hybrid DFT (HSE06) gives B at the N position in ordered Sc0.125Al0.875N in Cm (an ordered alloy, on the 2a site with 4 Al neighbours at a mean 1.94 Å) a distance from the B atom to its nearest neighbour, N (charge +6) of 1.45 Å, a displacement of the B atom from the lattice site (charge +6) of 2.30 Å, a distance from the B atom to its nearest neighbour, N (charge +5) of 1.46 Å, a displacement of the B atom from the lattice site (charge +5) of 2.27 Å and a displacement of the B atom from the lattice site (charge +4) of 2.21 Å.